Compound & Functional & Remark & Result \\
\hline
cubic SrSe(100) on trigonal CaMg$_2$As$_2$(0001) & r2SCAN+rVV10 with HSE06 band edges & - & valence-band offset (SrSe minus CaMg$_2$As$_2$) -1.51 eV; conduction-band offset (SrSe minus CaMg$_2$As$_2$) -0.408 eV \\
Fm-3m CaF2(111) on I41/a SrAu2O4(110) & r2SCAN+rVV10 with HSE06 band edges & - & valence-band offset (CaF$_2$ minus SrAu$_2$O$_4$) -3.20 eV; conduction-band offset (CaF$_2$ minus SrAu$_2$O$_4$) 3.16 eV \\
cubic GaAs(111)B on monoclinic Zn$_3$Mo$_2$O$_9$(001) & r2SCAN+rVV10 with HSE06 band edges & - & valence-band offset (GaAs minus Zn$_3$Mo$_2$O$_9$) 3.52 eV; conduction-band offset (GaAs minus Zn$_3$Mo$_2$O$_9$) 0.419 eV \\
Pnma MoO3(100) on Pna21 BiInO3(110) & r2SCAN+rVV10 with HSE06 band edges & - & valence-band offset (MoO$_3$ minus BiInO$_3$) -1.57 eV; conduction-band offset (MoO$_3$ minus BiInO$_3$) -2.20 eV \\
Fm-3m BaF2(111) on Pm-3m SrTiO3(110) & r2SCAN+rVV10 with HSE06 band edges & - & valence-band offset (BaF$_2$ minus SrTiO$_3$) -2.92 eV; conduction-band offset (BaF$_2$ minus SrTiO$_3$) 2.58 eV \\
cubic SnTe(100) on cubic CaTe(100) & r2SCAN+rVV10 with HSE06 band edges & - & valence-band offset (SnTe minus CaTe) 1.11 eV; conduction-band offset (SnTe minus CaTe) -0.660 eV \\
rhombohedral Al$_2$O$_3$(0001) on trigonal CaMg$_2$Sb$_2$(0001) & r2SCAN+rVV10 with HSE06 band edges & - & valence-band offset (Al$_2$O$_3$ minus CaMg$_2$Sb$_2$) -4.53 eV; conduction-band offset (Al$_2$O$_3$ minus CaMg$_2$Sb$_2$) 2.49 eV \\
R3m MoS2(0001) on P42/mmc PtS(112) & r2SCAN+rVV10 with HSE06 band edges & - & valence-band offset (MoS$_2$ minus PtS) -0.160 eV; conduction-band offset (MoS$_2$ minus PtS) -0.316 eV \\
hexagonal WSe$_2$(0001) on orthorhombic ScAlN$_2$(010) [wurtzite (10-10)], coincidence cell 2 & r2SCAN+rVV10 with HSE06 band edges & - & valence-band offset (WSe$_2$ minus ScAlN$_2$) -0.0892 eV; conduction-band offset (WSe$_2$ minus ScAlN$_2$) -2.88 eV \\
P63mc ZnO(10-10) on P3121 Se(10-10) & r2SCAN+rVV10 with HSE06 band edges & - & valence-band offset (ZnO minus Se) -0.865 eV; conduction-band offset (ZnO minus Se) 0.0819 eV \\
hexagonal WS$_2$(0001) on tetragonal GeO$_2$(110) & r2SCAN+rVV10 with HSE06 band edges & - & valence-band offset (WS$_2$ minus GeO$_2$) 3.58 eV; conduction-band offset (WS$_2$ minus GeO$_2$) 1.34 eV \\
hexagonal BeO(11-20) on trigonal Ho$_2$O$_2$Se(0001) & r2SCAN+rVV10 with HSE06 band edges & 4f levels left out & valence-band offset (BeO minus Ho$_2$O$_2$Se) -2.85 eV; conduction-band offset (BeO minus Ho$_2$O$_2$Se) 3.78 eV \\